Calculated properties

r2SCAN on HSE06 geometries gives a complex of a N atom occupying an O lattice site and F in an interstitial position (N$_{\mathrm{O}}$–F$_{\mathrm{i}}$) in low quartz (SiO$_{2}$) (charge +1, spin 1/2, about C1 symmetry, nucleus: O with 2 Si at 1.59 to 1.63 Å, 2.64 Å from the atom with the most spin) (remark: in a test radical the isotropic part was over 25% off the all-electron value) an isotropic ¹⁷O hyperfine coupling a of -4.85 MHz and an axial ¹⁷O hyperfine coupling b (A∥ = a + 2b) of -3.11 MHz. PBEsol on HSE06 geometries predicts that Al on Hf's site next to N on O's site in monoclinic HfO2 (P21/c) (charge -1, spin 1/2, on the O site with 3 Hf at a mean 2.08 Å, about C1 symmetry, nucleus: O with 4 Hf at 2.12 to 2.27 Å, 3.03 Å from the atom with the most spin) (remark: this charge is never the stable one) has an isotropic ¹⁷O hyperfine coupling a of -4.46 MHz, an axial ¹⁷O hyperfine coupling b (A∥ = a + 2b) of -2.38 MHz, a quadrupole coupling eQVzz/h of ¹⁷O of -0.67 MHz and a net spin on the atom (in its Voronoi cell) of 0.016 electrons.